DFT results

Compound, Space group, Theory, Magnetization M [Bohr magnetons per atom]
Si₂O₃Br₂, Cmcm, r²SCAN+rVV10, 0.0
NiRh, I4₁/amd, DFT (PBE), 0.0
hexagonal delafossite YCuO₂, -, DFT (PBE), 0.0
Na₄RhO₄, I4/m, DFT (r2SCAN), 0.0
NiPtS₂, P4₂/m, DFT (PBE), 0.0
BaCrTeO₆, Cc, r²SCAN+U, 0.0
BaBi₂O₄, P6₃/mmc, r²SCANh, 0.0
KCuHfSe3, Cmcm, r²SCAN+rVV10, 0.0
Ba₃SrTi₂Re₂O₁₂, P4/mmm, DFT (r2SCAN), 0.0
Na₃RhH₄, I4/mmm, PBE0, 0.0
NaAgFe₂O₄, P-3m1, r²SCAN+U, 0.0
ordered AlAs₀.₅P₀.₅, Pmc2₁, HSEsol, 0.0